{"compound": "Ni substituting for Cu at the Σ5 (310)[001] symmetric tilt grain boundary in θ-CuAl2", "system": "1.1 solute atoms per nm²", "method": "RPBE", "remark": "not checked against measurements; may include another fault beside the boundary", "segregation energy from the same sort of site in bulk CuAl₂ (negative if bound) at the most stable site [eV]": -0.05}